Simulation summary

At the ωB97M-V//ωB97X-D3(BJ) level, gaseous SiCl(SMe) (name: chloro(methanethiolato)silicon) (remark: not checked against measurements) shows an adiabatic ionization energy of 8.79 eV.

According to ωB97M-V//ωB97X-D3(BJ), gaseous Hf(NCO)⁺ (singlet, cation of: (isocyanato)hafnium) (remark: spin-contaminated) has an electronic energy of the triplet relative to the singlet of 0.48 eV.

At the LDA level, an antiparallel bilayer of WSi2N4 in AbBcBbA CbBaBbC stacking (sites lettered from the bottom, anions in capitals) (remark: not checked against measurements) shows a valence band maximum relative to the vacuum above of -5.313 eV and a conduction band minimum relative to the vacuum above of -3.336 eV.

According to r2SCAN, the alloy Cu$_{0.833}$Al$_{0.167}$ with atoms randomly distributed on an fcc lattice has a lattice constant a of 3.627 Å, a mean Al-Al bond length of 2.717 Å, a mean Al-Cu bond length of 2.558 Å and a mean Cu-Cu bond length of 2.562 Å.

According to DD-PBE0 on HSE06 geometries, the (P$_{Si}$ + V$_{Si}$) complex in 4H-carborundum (4H host, one h and one k site of the Si sublattice, 0 charge state, spin-3/2, near-Cs symmetry) (remark: such values missed their lab check; not corrected for spin contamination; values under 150 MHz may be the supercell's) has a zero-field splitting D (spin-spin part only) of 476 MHz and a size of the zero-field splitting E (spin-spin part only) of 9 MHz.

At the transition-state theory on ωB97M-V//r2SCAN+rVV10 level, the reaction O-H* + HfCp(NMe2)3 → O-Hf(C5H5)(NMe2)2* + HNMe2 (HfCp(NMe2)3 = (cyclopentadienyl)tris(dimethylamido)hafnium) at a full inhibitor layer of butyltrihydroxysilane (bound by Si(nBu)(OH)3 + H* → SiC4H11O2* + H2O; 2.8 per nm²) on OH-terminated amorphous SiO$_{2}$ (4.1 OH nm⁻²) (1.45 nm² surface unit cell, gas-phase pressure of 10 Pa) (remark: not checked against measurements; an unconfirmed saddle; one patch of a glass that a learned potential made; the separated products may be too high; the slab has a lower form; with estimated vibrations) shows a log10 of the net rate per site in s⁻¹, ignoring competing reactions (150 °C) of -5.8, a log10 of the net rate per site in s⁻¹, ignoring competing reactions (250 °C) of -5.7 and a log10 of the net rate per site in s⁻¹, ignoring competing reactions (350 °C) of -5.6.

At the DD-PBE0 level, interstitial O in amorphous InGaZnO4 (cooled at 270 K/ps) (at a site where it rests at charge 0 as a peroxide ion, with O bonded to Ga at 1.98 Å, Ga at 2.12 Å, and O bonded to In at 2.09 Å, In at 2.22 Å, Fermi level at the conduction band minimum, against ½O2) (remark: a learned potential made the glass; not checked against measurements, and a related check on crystals missed; one site in one model) shows a formation energy (charge 0) of 0.87 eV and a formation energy (charge -2) of -2.47 eV.

According to ωB97M-V//ωB97X-D3(BJ), the gas-phase dissociation LaEtCl2⁺ → LaEtCl + Cl⁺ (remark: not checked against measurements) has a dissociation energy at 0 K of 10.85 eV.

According to rev-vdW-DF2, free-standing 2H-MoS$_{2}$ monolayer with an adsorbed N atom (remark: the same atoms are lower as another defect; not checked against measurements) has a formation energy when neutral (from N2 gas) of 3.69 eV.

At the HSE06 (partly with r2SCAN force constants) + T-matrix and Boltzmann transport level, B$_{i}$ in indium monophosphide (+1 charge state, 1 × 10²⁰ defects per cm³, excluding phonon scattering by free carriers) (remark: the same calculation in r2SCAN missed its lab check on dopants that give free carriers; the defect's scattering is probably a little low) shows a lattice thermal conductivity at 200 K of 30.9 W/(m K), a lattice thermal conductivity at 400 K of 17.6 W/(m K) and a lattice thermal conductivity at 600 K of 12.5 W/(m K).

According to B3LYP-D4/C-PCM with no outer waters, aqueous [Bi(OH)4]⁻ (seesaw, singlet) has a highest harmonic wavenumber of 3785 cm-1.

At the PBE0-D3(BJ)//ωB97X-D3(BJ) level, the gas-phase dissociation GaCl3(NHMe2) → GaCl3 + HNMe2 (remark: not checked against measurements) shows a bond dissociation energy at 0 K of 1.60 eV.

According to CCSD(T)//ωB97X-D3(BJ), gaseous RuH(PF3) (name: hydrido(trifluorophosphine)ruthenium) (remark: not checked against measurements) has a vertical ionization energy of 8.21 eV, an adiabatic ionization energy of 7.87 eV, a vertical electron affinity of 0.96 eV, an adiabatic electron affinity of 1.30 eV and an anion vertical detachment energy of 2.38 eV.

According to r2SCAN-D4//ωB97X-D3(BJ), the gas-phase dissociation V(OiPr)3 → V(OiPr)2 + OiPr (remark: not checked against measurements) has a bond dissociation energy at 0 K of 3.56 eV.

According to optB88-vdW//rev-vdW-DF2, the reaction Ta((CH3)3CN)(N(CH3)2)3* → Ta(CH3C(CH2)(CH3)N)(N(CH3)2)3* + H* on Al-terminated Al3Ta(110) (remark: the same calculation in rev-vdW-DF2 missed its lab check) has an activation barrier from the adsorbed reactant of 1.45 eV and an energy of the transition state relative to the gas-phase reactant of -1.24 eV.

At the HSE06 ΔSCF on r2SCAN+rVV10 geometries level, an O atom (bonded to C, and to Al of the surface) of intact adsorbed acetic acid on amorphous Al$_{2}$O$_{3}$ with a surface OH density of 7.2 nm⁻² (surface concentration Γ = 0.90 nm⁻²) (remark: one small patch, and a learned potential made the glass; the surface is metastable, as it has a lower form) shows a core-level O 1s binding energy (from the vacuum level of the adsorbate-free surface, calibrated to one measured line) of 538.16 eV and a core-level O 1s binding-energy shift (relative to the substrate's own line) of 2.17 eV.

At the r2SCAN+SOC level, Bi$_{3}$Rh (Pnma) (structure optimized with r2SCAN, axes chosen so that c > a > b) (remark: without dispersion, so weakly bound layers or chains may lie too far apart) shows a product ρλ of resistivity and mean free path (constant mean free path, along a) of 50.0 ×10⁻¹⁶ Ω m², a product ρλ of resistivity and mean free path (constant mean free path, along b) of 14.5 ×10⁻¹⁶ Ω m², a product ρλ of resistivity and mean free path (constant mean free path, along c) of 47.9 ×10⁻¹⁶ Ω m² and a product ρλ of resistivity and mean free path (constant mean free path, from the conductivity's mean over directions) of 27.4 ×10⁻¹⁶ Ω m².

At the rev-vdW-DF2 level, Me2S2 adsorbed on bare Cu(111) (coverage 1.14 per nm², intact) (remark: the same calculation in r2SCAN+rVV10 missed its lab check; at best metastable, as a reacted form is lower in r2SCAN+rVV10) shows an adsorption energy (negative if bound) of -1.04 eV.

According to vdW-DF2, TaF$_{5}$/RuAl(110), clean surface (adsorbed without dissociation, 1.00/nm²) (remark: the same calculation in r2SCAN+rVV10 missed its lab check; counts from the monomer, though the vapour can be largely dimers) has an adsorption energy (negative if bound) of -0.95 eV.

According to ωB97M-V/SMD//B3LYP-D4, the third transition state in the aqueous cleavage of the Si-N bond of Si(OSiH3)3-NHSiH3 (a cluster model of silicon oxynitride) by HF (3 further explicit waters, etchant at 1 mol/L, associative path; at this point: Si-N breaks) has a Si-N Wiberg bond order (bond to the leaving group) of 0.19, an intrinsic atomic orbital charge on the central Si of 1.94 e and an intrinsic atomic orbital charge on the leaving N of -0.99 e.

According to r2SCAN+rVV10, the reaction O-Hf(NMe2)3* + H2O → O-Hf(NMe2)2(OH)* + HNMe2 (co-reactant's ligand exchange; following O-H* + Hf(NMe2)4 → O-Hf(NMe2)3* + HNMe2; the grafted Hf is bonded to two O and one OH of the surface) on hydroxylated m-HfO$_{2}$(001) with 7.6 bridging OH groups per nm² (1.06 nm² supercell) has a zero-point correction to the activation barrier (from an intermediate) of -0.01 eV, a zero-point correction to the transition-state energy (relative to the separated reactants) of 0.07 eV, a zero-point correction to the adsorption energy before reaction of 0.15 eV and a zero-point correction to the reaction energy (from the separated reactants to the separated products) of 0.12 eV.

According to rev-vdW-DF2//r2SCAN+rVV10, the reaction Ge2H6(g) → GeH3* + GeH3* (dissociative adsorption) at the two atoms of one dimer (bare Si and bare Si) on otherwise H-passivated Si(001)-2×1 surface (2.36 nm² supercell) (remark: not checked against measurements) has an adsorption energy before reaction (negative if bound) of -0.52 eV and a reaction energy (from the separated reactants to the product) of -2.49 eV.

According to optB88-vdW//rev-vdW-DF2, MoCl$_{4}$(ads) on Si-precovered Mo(110) with an Si areal density of 10.7 × 10^14 cm⁻² (supercell area of 1.12 nm²) (remark: the same calculation in rev-vdW-DF2 missed its lab check on clean surfaces) has an adsorption energy (negative if bound) of -2.25 eV.

At the r2SCAN level, an O atom (bonded to 4 Zn; 3.39 Å from the defect) at an O vacancy (charge +2; the missing O was bonded to 4 Zn; nearest metals Zn at 1.7 Å, Zn at 2.1 Å, Zn at 2.9 Å, Zn at 2.9 Å and Zn at 3.0 Å) in a-In-Zn-O (cation ratio In:Zn = 1:5) (remark: not checked against measurements; a learned potential made the glass; without the cell's charged background, about 0.2 eV higher per unit of positive charge; with the core hole its sign may differ) shows an initial-state O 1s binding-energy shift (relative to its element's mean in the defect-free film) of -0.36 eV and an initial-state O 1s binding-energy shift (relative to the same atom without the defect) of -0.01 eV.

At the r2SCAN+rVV10//rev-vdW-DF2 level, the reaction RuH(PF2)(PF3)2* → RuH(PF2)(PF3)* + PF3* on Ru(0001) (remark: the same calculation in rev-vdW-DF2 missed its lab check; an earlier saddle may be higher) shows an activation barrier from the adsorbed reactant of 0.54 eV.

At the r2SCAN level, the (Si$_{Zr}$ + F$_{i}$) complex in baddeleyite (zirconium(IV) oxide) (charge state -1) shows a Bader charge of Zr (one atom 3.7 Å from the defect's centre) of 2.65 e, a Bader charge of O (one atom 3.7 Å from the defect's centre) of -1.37 e, a Bader charge of O (one atom 3.8 Å from the defect's centre) of -1.29 e and a Bader charge of O (one atom 4.4 Å from the defect's centre) of -1.29 e.

According to optB88-vdW//rev-vdW-DF2, the elementary step AlI$_{4}$* + * → AlI$_{3}$* + I* on θ-CuAl$_{2}$(001) with Al termination (remark: the same calculation in rev-vdW-DF2 missed its lab check; an adsorbate has partly split) has an activation barrier from the adsorbed reactant of 0.10 eV.

At the HSE06 on r2SCAN geometries level, Si:In (Fd-3m, [In] = 7.7×10²⁰ cm⁻³, 1.56% of Si sites) (periodically doped with neutral impurities, r2SCAN cell parameters from before doping, excluding SOC) (remark: this method missed its lab check) shows an optical effective mass (undoped host with as many holes in rigid bands) of 0.370 m_e and a unscreened plasma energy (undoped host with as many holes in rigid bands) of 1.70 eV.

At the rev-vdW-DF2 level, BC on Al/Ir-terminated IrAl(110) shows a net Bader charge on the adsorbate of -1.28 e, a work function change on adsorption (one adsorbate per 1.02 nm²) of 0.03 eV and a highest harmonic wavenumber of the adsorbate of 1276 cm-1.

At the r2SCAN+rVV10 level, vacancy-compensated Ba-doped Hf$_{0.5}$Zr$_{0.5}$O$_{2}$ (monoclinic, P21/c) with 9.38% Ba on cation sites and 4.69% vacancies on O sites (unstressed, disorder represented by a single Zr$_{15}$Hf$_{14}$Ba$_{3}$O$_{61}$ quasirandom cell) (remark: not checked against measurements; a more distorted form of the stress-free polar phase is lower) shows an energy relative to the polar Pca21 phase of -21.7 meV per formula unit.

According to RPBE//rev-vdW-DF2, MoCl3 adsorbed on Si-terminated hexagonal MoSi2(10-11) (remark: the same calculation in rev-vdW-DF2 missed its lab check; the surface itself rearranges; some starts fell apart, so it may be short-lived) has an adsorption energy (negative if bound) of -2.06 eV and a formation energy (against Mo(s), HCl(g) and H2(g)) of -1.49 eV.

According to ωB97M-V//ωB97X-D3(BJ), gaseous MoCl(OMe) (name: chloro(methoxo)molybdenum) has a change in the cation's energy on relaxing from the neutral's geometry of -0.48 eV and a change in the anion's energy on relaxing from the neutral's geometry of -0.40 eV.